DFT results

Q: What does hybrid DFT (HSE06) give for an O vacancy near the interface of amorphous Al2O3 on amorphous In3GaZn2O8 (2.3 Å into the amorphous In3GaZn2O8 from interface 1, at a site bonded to 2 Ga + 1 Zn) (remark: one site in one model; a metastable level; the glass itself may hold the carrier; not converged with the cell's size; this method missed its lab check)?
A: The E(+1/0) − E_V, with E_V of amorphous In3GaZn2O8 is 2.07 eV, the trap depth below the conduction band of amorphous In3GaZn2O8, +1/0 transition is 0.20 eV, the E(+1/0) − E_V, with E_V of amorphous Al2O3 is 1.91 eV and the trap depth below the conduction band of amorphous Al2O3, +1/0 transition is 3.53 eV.